## Sr7Al16GeSi16O64 (P1)
PBEsol results
density: 3.05 g/cm³
energy above competing phases: 23 meV/atom

## Mg3Zr3N (Fd-3m)
r2SCAN+rVV10 results
density: 4.62 g/cm³
energy above competing phases: 97 meV/atom
cohesive energy: 4.55 eV/atom
states at Fermi level: 0.68 per eV per atom

## rhombohedral AgSbTe2
r2SCAN+rVV10 results
density: 7.21 g/cm³
energy above competing phases: 13 meV/atom
cohesive energy: 2.82 eV/atom
states at Fermi level: 0.24 per eV per atom
experiment: AgSbTe2 (Fm-3m): density = 7.12 g/cm³ (X-ray density)

## AgCdInS3 (Cm)
r2SCAN results
density: 4.79 g/cm³
energy above competing phases: 16 meV/atom
cohesive energy: 3.17 eV/atom

## Ca2CrWO6 (P21/c)
r2SCAN+U results
density: 6.02 g/cm³
energy above competing phases: 24 meV/atom

## Mg2GaSbN4 (Pmn2_1)
r2SCAN+rVV10 results
density: 4.82 g/cm³
energy above competing phases: 22 meV/atom
cohesive energy: 4.19 eV/atom

## tetradymite-type Bi2Te2Se (R-3m)
rev-vdW-DF2 results
density: 7.59 g/cm³
energy above competing phases: -10 meV/atom
experiment: density = 7.5 g/cm³ (kawazulite)

## TiNi2Cu (Pmmn)
r2SCAN results
density: 8.00 g/cm³
energy above competing phases: 21 meV/atom
states at Fermi level: 0.51 per eV per atom

## Pt7Ag3 (Amm2)
MS2 results
density: 18.32 g/cm³
states at Fermi level: 0.99 per eV per atom

## In15AlTe8S16 (Cm)
HSEsol results
density: 4.44 g/cm³
energy above competing phases: 29 meV/atom

## antiperovskite Ca3GeN
r2SCAN results
density: 3.12 g/cm³
energy above competing phases: -2 meV/atom
cohesive energy: 3.85 eV/atom
states at Fermi level: 0.59 per eV per atom

## Sr16Ni15RuO48 (P1)
r2SCAN+U results
density: 5.37 g/cm³
energy above competing phases: 16 meV/atom